Simulation summary

Crystal; Symmetry; Case; Theory; Mean density of states in a window of roughly ±0.4 eV centred on EF [states/eV per atom]
IrCr2; Fd-3m, cubic; V_Ir× defect, 24 atoms per supercell; r2SCAN-L; 0.829